Computed values

compound; system; theory; remark; quadrupole coupling C_Q of ¹¹⁵In [MHz]; field-gradient asymmetry η
InGaZnO4 (amorphous, low density, 5.24 g/cm³); "In atom (bonded to 5 O; 4.00 Å from the defect) at an O vacancy holding two H (charge 0; as two H on metals; the missing O was bonded to 2 In and 2 Zn; nearest metals Zn at 2.1 Å, In at 2.2 Å, Zn at 2.6 Å, In at 3.2 Å and Ga at 3.4 Å)"; r2SCAN; "such values missed their lab check, which had only other elements; a learned potential made the glass; includes a lasting rearrangement of the glass"; 183; 0.64